According to PET-OMat-S (machine-learned potential), Mg2Zn2S2SeTe (P1, #1) (ε_biax = -3% in the (001) plane) has an average volume per atom of 24.1 A^3/atom.